At the r2SCAN level, trigonal calcium rhodium oxide (CaRh₂O₆) [P3̄1m] shows an elastic constant (C11) of 227 GPa, an elastic constant (C12) of 120 GPa, an elastic constant (C13) of 72.3 GPa, an elastic constant (C33) of 105 GPa, an elastic constant (C44) of 47.5 GPa and an elastic constant (C15) of 10.3 GPa.

At the r²SCAN+rVV10 level, cubic aluminum vanadium telluride (AlV₄Te₈) [F4̄3m] shows a net spin moment (with spin-orbit coupling) of 7.11 μB per formula unit.

According to r²SCAN+rVV10, monoclinic platinum indium bismuth selenide (PtIn₂Bi₂Se₂) [C2/m] has a states at Fermi level with spin-orbit coupling of 0.42 per eV per atom.

According to r²SCAN+rVV10, monoclinic Y₆P₂Te₃Se [C2/m] has a states at the Fermi level of 0.32 per eV per atom.